HfRuRhSn (I-4m2) was studied in r2SCAN meta-GGA, where its number of 5d electrons per hafnium atom in filled states equals 2.9, its normalized first moment of the occupied Hf 5d projected density of states about E_F equals -3.28 eV, its number of 4d electrons per ruthenium atom in filled states equals 7.5, its normalized first moment of the occupied Ru 4d projected density of states about E_F equals -2.51 eV, its number of 4d electrons per rhodium atom in filled states equals 8.4 and its normalized first moment of the occupied Rh 4d projected density of states about E_F equals -3.21 eV. Within r2SCAN with spin–orbit coupling, CrP2O6 (C2/c) is found to have a magnetocrystalline anisotropy coefficient of 0.012 MJ/m³ and a magnetocrystalline anisotropy (MCA) of 0.0079 meV per magnetic atom. glassy In18As20Se62 (at.%) was studied in r2SCAN with HSE06's shift, where its theoretical Tauc band gap equals 1.608 eV. Zr2Co3Ni4 (Fmmm, #69) was studied in r2SCAN with spin–orbit coupling, where its Zr orbital magnetic moment (spin quantization axis along b) equals -0.011 Bohr magnetons.